First-principles data

Task: estimate the WC result for CrAl3Ga (R-3m) (remark: doubtful: it includes the strain energy of another functional's geometry).
Answer: mixing enthalpy with respect to Im-3m CrGa4 and Im-3m CrAl4 -8.079 meV per atom

Task: estimate the r2SCAN result for intermetallic AgLaSn (P6_3/mmc).
Answer: bulk resistivity × MFP, c direction 122.9 10⁻¹⁶ Ω m²

Q: What does PBEsol give for MgBeZn2Te4 (magnesium beryllium zinc telluride) (R3m)?
A: The elastic tensor component C13 is 28.37 GPa, the elastic tensor component C33 is 93.44 GPa, the elastic tensor component C44 is 16.81 GPa, the Voigt-Reuss-Hill Poisson ratio ν_VRH is 0.307, the polycrystalline longitudinal elastic wave velocity v_l is 3.867 km/s and the polycrystalline transverse sound velocity is 2.039 km/s.

Q: What does PET-OMat-S (machine-learned potential) give for intermetallic La5YAu4In2 (I4mm) (remark: without LO-TO splitting)?
A: The highest phonon wavenumber at q = 0 (without LO–TO splitting) is 140 1/cm.

Task: estimate the HSE06 result for HfZrCSe (P-6m2).
Answer: formation energy -1.36 eV/atom

Task: estimate the HSE06 result for GeHf3C3Sn (Amm2).
Answer: formation energy 0.27 eV/atom

Q: What does r²SCAN+D3(BJ) give for Te4Sb3AsBr4 (Cm)?
A: The isotropic shear modulus μ (Hill approximation) is 9.68 GPa, the VRH Young's modulus is 24.76 GPa and the Voigt-Reuss-Hill Poisson ratio ν_VRH is 0.279.

Task: estimate the PBEsol+DMFT result for MoWGe2Si2 (Cmmm).
Answer: maximum long-time d-shell magnetic moment in the paramagnetic phase 0.000 Bohr magnetons, largest instantaneous d-electron local moment 1.686 Bohr magnetons and effective mass enhancement 1.033

Task: estimate the r2SCAN result for ordered SnCdS0.5TeSe0.5 (Pm).
Answer: near-Fermi-level density of states (DOS, window half-width ≈ 0.2 eV) 0.150 states/eV per atom

Q: What does HISS give for Cr2NiPtN (P4/mmm)?
A: The near-Fermi-level density of states (DOS, window half-width ≈ 0.4 eV) is 0.352 states/eV per atom, the spin polarisation in the vicinity of the Fermi level is 11.24 % and the max. atomic spin moment m_s is 3.144 Bohr magnetons.

Q: What does PBEsol give for intermetallic AgAuIn4 (P4/mmm) (on the lattice of NiAuIn4)?
A: The calculated energy band gap is 0.00 eV.

Task: estimate the HISS result for Cu3Au-type Pt3In (-0.8% biaxial strain in the (111) plane).
Answer: lowest optical-branch frequency at the BZ center (negative for an imaginary mode) 111.2 1/cm